cubic Ca6Mg2N (Fm-3m, #225) / PBEsol / DOS within ~0.4 eV of EF: 0.833 states/eV per atom
Rh3Cu (C2/m), neutral O interstitial, 32-atom cell / PBEsol+U / DOS within ~0.4 eV of EF: 1.190 states/eV per atom
orthorhombic Mo3NbTa4 (Pmmm, #47), neutral Ta vacancy (next to 6 Mo, 2 Nb and 6 Ta), 32-atom host supercell / r2SCAN+SOC / DOS within ~0.4 eV of EF: 0.903 states/eV per atom
Hf5Ti3C8 (Cm), Cl substituting for C (site 4 of 8), 1 in 24 / PBEsol / DOS within ~0.4 eV of EF: 0.181 states/eV per atom
SrAg2Zn (R3m) / HISS / DOS within ~0.4 eV of EF: 0.356 states/eV per atom
tetragonal Al4Pt3TiY2 (P-4m2, #115), neutral Ti-on-Al antisite (site 1 of 3), 30-atom host supercell / HSE06 / DOS within ~0.4 eV of EF: 0.564 states/eV per atom
hexagonal Ru35Zr (P-6m2, #187) / r²SCAN / DOS within ~0.4 eV of EF: 0.809 states/eV per atom
rhombohedral Ni4Ti3 (R-3, #148) / AM05 / DOS within ~0.4 eV of EF: 0.881 states/eV per atom
In2GaAlN2P2 (P1) / LDA / DOS within ~0.4 eV of EF: 0.060 states/eV per atom
tetragonal BaGe2LaRu2 (P4mm, #99), substitutional Pt on the Ru site, 1/8 substitution / HSE06 / DOS within ~0.4 eV of EF: 0.523 states/eV per atom
tetragonal CMgScY2 (P4/mmm, #123), neutral Mg-on-Y antisite, 40-atom host supercell / HSE06 / DOS within ~0.4 eV of EF: 0.639 states/eV per atom
hexagonal lanthanum platinum bismuthide (P63mc, #186), neutral Pt vacancy, 54-atom host supercell / HSE03 (remark: doubtful) / DOS within ~0.4 eV of EF: 0.296 states/eV per atom
tetragonal Al3AuLa2Zn4 (P-4m2, #115), substitutional Cd on the Al site (5-fold site), 1/12 substitution / HSE12s / DOS within ~0.4 eV of EF: 0.419 states/eV per atom
trigonal CoSn2Y6 (P31m, #157), neutral Y-on-Sn antisite, 27-atom host supercell / PBEsol / DOS within ~0.4 eV of EF: 1.111 states/eV per atom
cubic PdZn7 (Fm-3m, #225), neutral O interstitial, 32-atom host supercell / vdW-DF2 / DOS within ~0.4 eV of EF: 0.268 states/eV per atom
monoclinic ordered Sn0.4Si0.2Ge0.4 (Cm, #8), substitutional P on the Ge site (next to 1 Ge, 1 Si and 2 Sn), 6.25% P-doped / r²SCAN / DOS within ~0.4 eV of EF: 0.160 states/eV per atom
cubic ordered In0.25Ga0.75Se (Pm-3m, #221) / HISS / DOS within ~0.4 eV of EF: 0.321 states/eV per atom / highest Γ-point phonon frequency of the simulation cell: 169.4 cm^-1
monoclinic Cu4STe2 (P21/m, #11), neutral N interstitial, 28-atom host supercell / r2SCAN+SOC / DOS within ~0.4 eV of EF: 0.465 states/eV per atom
Sr2CaPt4Ga3 (P-4m2), neutral Pt vacancy (site 1 of 3), 30-atom cell / PBEsol / DOS within ~0.4 eV of EF: 0.481 states/eV per atom
tetragonal Ge2Pt7V (I4/mmm, #139), substitutional W on the vanadium site, 1/5 substitution / r²SCAN / DOS within ~0.4 eV of EF: 0.472 states/eV per atom / spin polarisation near the Fermi level: 25.68 % / total spin moment ms of the cell: 7.209 μB / highest spin moment of any atom: 1.776 μB
orthorhombic Ca2CuRh3Sb4 (C222, #21), substitutional Cd on the Ca site, 1/6 substitution / PBEsol / DOS within ~0.4 eV of EF: 0.542 states/eV per atom
Rh2CoAl4 (P4/mmm), neutral Co-on-Rh antisite (site 2 of 2), 28-atom cell / HSE06 / DOS within ~0.4 eV of EF: 0.303 states/eV per atom
BaAg3In4 (P4/mmm), Cs substituting for Ba, 1 in 4 / PBEsol / DOS within ~0.4 eV of EF: 0.428 states/eV per atom
ScFeGe (P4/nmm), neutral Sc vacancy, 24-atom cell / r²SCAN / DOS within ~0.4 eV of EF: 0.536 states/eV per atom / spin polarisation near the Fermi level: -22.35 % / total spin moment ms of the cell: 22.94 μB / highest spin moment of any atom: 2.907 μB